First-principles data

2H-WS2:Nb (P63/mmc, 12.5% W-site substitution, [Nb] = 2.3×10²¹ cm⁻³), periodically doped bulk layered solid, neutral dopants, cell held at the pristine r2SCAN+rVV10 size and shape, no spin-orbit interaction by LAK on r²SCAN+rVV10 geometries (remark: not checked against measurements) => penetration of the Fermi level into the valence band of the impurity-free host with as many holes in a uniform negative background 0.765 eV